Computed values

Compound & Space group & System & Theory & Remark & Result \\
\hline
(10-11)-oriented Sr2P surface & R-3m, rhombohedral & 11.2 Å slab & r2SCAN & - & near-Fermi-level density of states (DOS, window half-width ≈ 0.2 eV) 0.448 states/eV per atom \\
NbPo2H & R3m & sheet, 1 layer & r2SCAN+rVV10+SOC & - & EA 3.42 eV \\
Sn4GeTe5 & R-3m & - & r2SCAN & doubtful: it includes the strain energy of another functional's geometry & enthalpy of formation -0.20 eV per atom \\
MoRu3Si2 & P4/mmm, tetragonal & - & PBEsol & - & enthalpy of formation -0.51 eV per atom \\
CaLaNi4Ge2 & P-6m2 & (11-20) surface, 6.1 Å film & HSEsol & doubtful & near-Fermi-level density of states (DOS, window half-width ≈ 0.2 eV) 0.448 states/eV per atom \\
ZrNbRuC & P-6m2, hexagonal & Ta_Nb, 1 in every 8 substituted & optB88-vdW & - & near-Fermi-level density of states (DOS, window half-width ≈ 0.4 eV) 0.630 states/eV per atom \\
VRuCoGa & P4mm & - & rev-vdW-DF2 & - & near-Fermi-level density of states (DOS, window half-width ≈ 0.2 eV) 0.919 states/eV per atom; mean magnitude of the group velocity on the Fermi surface 1.725 10⁵ m/s; spin polarisation in the vicinity of the Fermi level 22.92 %; largest atomic spin magnetic moment 0.516 Bohr magnetons \\
skutterudite SrRu4Sb12 & - & In_Sb, 1 in every 24 substituted & PET-MAD-S 1.6 (machine-learned potential) & - & ΔE_sub 1.01 eV \\